Calculated properties

crystal, space group, system, theory, remark, initial-state Al 2p binding-energy shift from the perfect crystal (mean over 2 atoms 2.3 Å from the defect's centre) [eV], initial-state Al 2p binding-energy shift from the perfect crystal (mean over 6 atoms 2.9 Å from the defect's centre) [eV]
alpha-aluminum(III) oxide, No. 167, "interstitial Ru (Ruᵢ), in the q = +2 charge state", r2SCAN, "such values missed their lab check, which had only other elements", 1.13, 0.86